Calculated properties

crystal & system & theory & remark & result \\
\hline
formation of Al(CH3)2* and H* from AlH(CH3)2* on the Al/Sc-terminated Al3Sc(111) slab with Cl preadsorbed at an areal density of 8.6 nm⁻² & 1.16 nm² cell & harmonic transition-state theory on optB88-vdW//rev-vdW-DF2 & the same calculation in rev-vdW-DF2 missed its lab check on clean surfaces' barriers; the saddle has no imaginary mode on a rigid slab; the layer rearranges into a higher form than its reference, and a lower one may exist; any barrier to entering the layer is left out & log₁₀ of the reaction probability per gas-surface collision at 300 °C, without blocking by the layer 0.0 \\
reaction Ru(CH2CHCHCH2)(PhEt)* → Ru(cyclo[C(CHCH3)CHCHCHCHCH])(CH2CHCHCH2)* + H* on Ru(0001) & PhEt: ethylbenzene & harmonic transition-state theory on rev-vdW-DF2 & this method missed its lab check on barriers; the barrier may be far too high, as the path may not begin at the reactant's lowest pose & log10 of the reactive sticking probability at 300 °C 0.0 \\
decomposition of adsorbed Ir(CH2CHCH2)(CO)3 to adsorbed Ir(CH2CHCH2)(CO)2 and adsorbed CO on Ir(111) with 7.4 preadsorbed O atoms per nm² & 1.61 nm² cell & harmonic transition-state theory on rev-vdW-DF2 & this method missed its lab check on clean surfaces' barriers; may be too fast, as any rise to the separated fragments isn't counted & log₁₀ of the reaction probability per gas-surface collision at 300 °C, without blocking by the layer 0.0 \\
reaction MoCp(CO)2(NO)* → Mo(cyclo[CCHCHCHCH])(CO)2(NO)* + H* on Mo(110) precovered with 6.8 O per nm² & 1.75 nm² cell & harmonic transition-state theory on r2SCAN+rVV10//rev-vdW-DF2 & the same calculation in rev-vdW-DF2 missed its lab check on clean surfaces' barriers; the barrier may be too high, as the path starts above the reactants' lowest state; may be too fast, as any rise to the separated fragments isn't counted & log₁₀ of the reaction probability per gas-surface collision at 300 °C, without blocking by the layer 0.0 \\
reaction Co(EtCp)2* → Co(EtCp)* + (EtCp)* on Si-terminated CoSi2(111) precovered with 2.7 N(CH3)2 per nm² & 1.49 nm² cell & harmonic transition-state theory on RPBE//rev-vdW-DF2 & may be too fast, as any rise to the separated fragments isn't counted & log₁₀ of the reaction probability per gas-surface collision at 300 °C, without blocking by the layer -38.3 \\
the reaction RhCl(CO)2* → Rh(CO)2* + Cl* on Si-terminated MnP-type RhSi(011) (axes b < a < c) precovered with 7.6 CH3 per nm² & 1.58 nm² cell & harmonic transition-state theory on rev-vdW-DF2 & this method missed its lab check on clean surfaces' barriers; the barrier may be too high, as the path starts above the reactants' lowest state; the layer rearranges into a higher form than its reference, and a lower one may exist; the search may have missed a lower arrangement of the layer; may be too fast, as any rise to the separated fragments isn't counted & log₁₀ of the reaction probability per gas-surface collision at 300 °C, without blocking by the layer 0.0 \\
elementary step Nb(CH3)3Cl2* → Nb(CH3)3Cl* + Cl* on the Si termination of NbSi2(10-12) at 9.8 nm⁻² H precoverage & 1.53 nm² cell & harmonic transition-state theory on RPBE//rev-vdW-DF2 & the saddle has no imaginary mode on a rigid slab; the surface itself rearranges; the layer rearranges into a higher form than its reference, and a lower one may exist; may be too fast, as any rise to the separated fragments isn't counted & log₁₀ of the reaction probability per gas-surface collision at 300 °C, without blocking by the layer -22.9 \\
the reaction CoH(PF3)4* → CoH(PF3)3* + PF3* on Co/Si-terminated CoSi(100) precovered with 3.8 I per nm² & 1.56 nm² cell & harmonic transition-state theory on RPBE//rev-vdW-DF2 & the search may have missed a lower arrangement of the layer; may be too fast, as any rise to the separated fragments isn't counted & log₁₀ of the reaction probability per gas-surface collision at 300 °C, without blocking by the layer -32.4 \\
reaction Ru(acac)2(CO)2* → Ru(acac)(CO)2* + acac* on Al-terminated RuAl(100) precovered with 14.9 Al per nm² & 1.61 nm² cell, acac: acetylacetonate & harmonic transition-state theory on RPBE//rev-vdW-DF2 & the layer is metastable; DFT didn't follow the whole path; may be too fast, as any rise to the separated fragments isn't counted & log10 of the reactive sticking probability at 300 °C -13.0 \\
reaction AlH3(N(CH3)3)* → AlH2(N(CH3)3)* + H* on Al/Rh-terminated RhAl(110) precovered with 11.9 F per nm² & 1.01 nm² cell & harmonic transition-state theory on r2SCAN+rVV10//rev-vdW-DF2 & the same calculation in rev-vdW-DF2 missed its lab check on clean surfaces' barriers; the layer has a lower arrangement that the search missed; the saddle has no imaginary mode on a rigid slab; the surface itself rearranges; counts from the reactant's rearranged layer; may include a further rebuilding of the surface; any barrier to entering the layer is left out; the saddle is mainly another motion than the bond's breaking; may be too fast, as any rise to the separated fragments isn't counted & log₁₀ of the reaction probability per gas-surface collision at 300 °C, without blocking by the layer 0.0 \\
step HCOOH* → HCO* + OH* on the (211) surface of rhodium precovered with 1.7 (EtCp) per nm² & 1.78 nm² cell & harmonic transition-state theory on rev-vdW-DF2 & this method missed its lab check on clean surfaces' barriers; any barrier to entering the layer is left out & log₁₀ of the reaction probability per gas-surface collision at 300 °C, without blocking by the layer -0.7 \\
reaction NiCp(NO)* → Ni(Cp)* + NO* on Ni-terminated δ-Ni2Si(100) (axes b < a < c) precovered with 3.8 Cl per nm² & 1.05 nm² cell & harmonic transition-state theory on optB88-vdW//rev-vdW-DF2 & the same calculation in rev-vdW-DF2 missed its lab check on clean surfaces' barriers; the layer rearranges into a higher form than its reference, and a lower one may exist; may be too fast, as any rise to the separated fragments isn't counted & log₁₀ of the reaction probability per gas-surface collision at 300 °C, without blocking by the layer 0.0 \\
bond scission step NiCl2* → NiCl* + Cl* on the Al/Ni-terminated (110) facet of NiAl decorated with Al adatoms at 12.8 nm⁻² & 0.94 nm² cell & harmonic transition-state theory on RPBE//rev-vdW-DF2 & - & log10 of the reactive sticking probability at 300 °C 0.0 \\
the reaction AlH(CH3)2* → Al(CH3)2* + H* on Al-terminated Al3Ta(110) precovered with 8.6 CH3 per nm² & 1.4 nm² cell & harmonic transition-state theory on r2SCAN+rVV10//rev-vdW-DF2 & the same calculation in rev-vdW-DF2 missed its lab check on clean surfaces' barriers; the layer has a lower arrangement that the search missed; the layer rearranges into a higher form than its reference, and a lower one may exist & log₁₀ of the reaction probability per gas-surface collision at 300 °C, without blocking by the layer -13.2 \\
reaction Ti(N(CH3)2)3(Cp)* → Ti(N(CH3)2)2(Cp)* + N(CH3)2* on Si-terminated C54-TiSi2(111) precovered with 17.6 Ti per nm² & 1.82 nm² cell & harmonic transition-state theory on rev-vdW-DF2 & this method missed its lab check on clean surfaces' barriers; the surface itself rearranges; may be too fast, as any rise to the separated fragments isn't counted & log10 of the reactive sticking probability at 300 °C 0.0 \\
splitting of H2* into 2 H* on Si-terminated tetragonal MoSi2(112) with Cl precoverage of 8.1 per nm² & 1.24 nm² cell & harmonic transition-state theory on r2SCAN+rVV10//rev-vdW-DF2 & the same calculation in rev-vdW-DF2 missed its lab check on clean surfaces' barriers; the layer has a lower arrangement that the search missed; the surface itself rearranges; counts from the reactant's rearranged layer; may include a further rebuilding of the surface; DFT didn't follow the whole path & log₁₀ of the reaction probability per gas-surface collision at 300 °C, without blocking by the layer -7.4 \\
SiHCl2–Cl bond-breaking step SiHCl3* → SiHCl2* + Cl* on Si-terminated TaSi2(10-12) with 7.9 CH3O nm⁻² preadsorbed & 1.53 nm² cell & harmonic transition-state theory on RPBE//rev-vdW-DF2 & the layer has a lower arrangement that the search missed; the surface itself rearranges; counts from the reactant's rearranged layer; the top may be too high, as its layer is in a higher form than the reactant's; the search may have missed a lower arrangement of the layer; may include a further rebuilding of the surface; the barrier may be too low, as DFT didn't follow the whole path & log₁₀ of the reaction probability per gas-surface collision at 300 °C, without blocking by the layer -20.9 \\
reaction SiH3CH3* → CH3* + SiH3* on Ru/Si-terminated CsCl-type RuSi(110) precovered with 7.2 Cl per nm² & 0.97 nm² cell & harmonic transition-state theory on rev-vdW-DF2 & this method missed its lab check on clean surfaces' barriers; the barrier may be too high, as the path starts above the reactants' lowest state; the surface itself rearranges; the layer rearranges into a higher form than its reference, and a lower one may exist & log₁₀ of the reaction probability per gas-surface collision at 300 °C, without blocking by the layer -9.3 \\
reaction SiH3N(CH3)2* → N(CH3)2* + SiH3* on Si-terminated Mo3Si(110) precovered with 3.7 N(CH3)2 per nm² & 1.35 nm² cell & harmonic transition-state theory on r2SCAN+rVV10//rev-vdW-DF2 & the same calculation in rev-vdW-DF2 missed its lab check on clean surfaces' barriers; the layer rearranges into a higher form than its reference, and a lower one may exist; the search may have missed a lower arrangement of the layer; any barrier to entering the layer is left out; may be too fast, as any rise to the separated fragments isn't counted & log₁₀ of the reaction probability per gas-surface collision at 300 °C, without blocking by the layer -5.0 \\